{"compound": "amorphous In-Zn-O with In:Zn = 1:2", "system": "nearest metal to an H on metal at an O vacancy holding one H (charge +1)", "method": "HSE06 on r²SCAN geometries", "remark": "such values missed their lab check; a learned potential made the glass; some sites include a lasting rearrangement of the glass", "size of the quadrupole coupling C_Q of ⁶⁷Zn (mean over 18 sites where that is Zn) [MHz]": 19.2, "size of the quadrupole coupling C_Q of ⁶⁷Zn (lowest of 18 sites where that is Zn) [MHz]": 7.9, "size of the quadrupole coupling C_Q of ⁶⁷Zn (highest of 18 sites where that is Zn) [MHz]": 29.6, "scatter (1σ) of the size of the quadrupole coupling C_Q of ⁶⁷Zn (over 18 sites where that is Zn) [MHz]": 6.3}
{"compound": "amorphous Ga-Zn-O with Ga:Zn = 1:5", "system": "nearest metal to an H on metal at an O vacancy holding one H (charge -1; with two electrons trapped on metals)", "method": "LAK on r²SCAN geometries", "remark": "such values missed their lab check; a learned potential made the glass; some sites may ionize in a larger cell; some sites aren't minima in HSE06; most sites are probably less stable than at charge +1", "size of the quadrupole coupling C_Q of ⁶⁷Zn (mean over 19 sites where that is Zn) [MHz]": 19.5, "size of the quadrupole coupling C_Q of ⁶⁷Zn (lowest of 19 sites where that is Zn) [MHz]": 10.8, "size of the quadrupole coupling C_Q of ⁶⁷Zn (highest of 19 sites where that is Zn) [MHz]": 40.1, "scatter (1σ) of the size of the quadrupole coupling C_Q of ⁶⁷Zn (over 19 sites where that is Zn) [MHz]": 6.9, "size of the quadrupole coupling C_Q of ⁶⁷Zn (mean over the 4 sites where it's bonded to 2 O and 1 H) [MHz]": 15.6, "size of the quadrupole coupling C_Q of ⁶⁷Zn (mean over the 14 sites where it's bonded to 3 O and 1 H) [MHz]": 19.1}
{"compound": "amorphous 3:1:1 indium-gallium-zinc oxide", "system": "nearest metal to an H on metal at an O vacancy holding two H (charge 0)", "method": "r2SCAN", "remark": "such values missed their lab check; a learned potential made the glass; some sites aren't minima in HSE06; some sites include a lasting rearrangement of the glass", "size of the quadrupole coupling C_Q of ⁶⁷Zn (mean over 7 sites where that is Zn) [MHz]": 16.1, "size of the quadrupole coupling C_Q of ⁶⁷Zn (lowest of 7 sites where that is Zn) [MHz]": 9.6, "size of the quadrupole coupling C_Q of ⁶⁷Zn (highest of 7 sites where that is Zn) [MHz]": 21.6, "scatter (1σ) of the size of the quadrupole coupling C_Q of ⁶⁷Zn (over 7 sites where that is Zn) [MHz]": 4.7}
{"compound": "amorphous In-Zn-O with In:Zn = 1:3", "system": "nearest metal to an H on metal at an O vacancy holding two H (charge +2)", "method": "HSE06 on r²SCAN geometries", "remark": "such values missed their lab check; a learned potential made the glass", "size of the quadrupole coupling C_Q of ⁶⁷Zn (mean over 5 sites where that is Zn) [MHz]": 16.3, "size of the quadrupole coupling C_Q of ⁶⁷Zn (lowest of 5 sites where that is Zn) [MHz]": 11.6, "size of the quadrupole coupling C_Q of ⁶⁷Zn (highest of 5 sites where that is Zn) [MHz]": 24.9, "scatter (1σ) of the size of the quadrupole coupling C_Q of ⁶⁷Zn (over 5 sites where that is Zn) [MHz]": 5.3}